Computed values

Within r²SCAN+rVV10, amorphous B–Si–Al–O–N (15.4 at.% B, 12.9 at.% Si, 12.1 at.% Al, 44.7 at.% O and 14.9 at.% N) (remark: a learned potential made the glass) is found to have a density of 2.468 g/cc, a Young's modulus of 96.7 GPa, an average number of nearest neighbors per cation of 3.67, an average bond length of 1.631 angstrom and a ΔEf of -2.36 eV atom⁻¹. amorphous Sb₆TeS₃ was studied in r²SCAN with HSE06's shift (remark: a learned potential made the glass), where its refractive index (1550 nm) equals 4.570. Within r²SCAN+rVV10, amorphous SiTeSe (atomic ratio Si:Te:Se = 39:33:28) (remark: a learned potential made the glass) is found to have a density of 3.767 g/cc, a Young's modulus of 18.7 GPa, an average CN of 2.79, an average bond length of 2.418 angstrom and a ΔEf of -0.145 eV atom⁻¹. amorphous Si–Mg–Ta–Al–O–N (14.1 at.% Si, 11.7 at.% Mg, 9.7 at.% Ta, 4.8 at.% Al, 35.8 at.% O and 23.8 at.% N) was studied in r²SCAN (remark: a learned potential made the glass), where its formation energy E_f equals -2.145 eV atom⁻¹.